2H-tin(IV) sulfide (P-3m1), sheet, 4-layer; r2SCAN+D3(BJ); CBM depth below vacuum 5.21 eV [measured: SnS2 (P-3m1): electron affinity 4.16 eV (single crystal, 300 K, slight surface contamination, possible band bending, XPS and IPES)]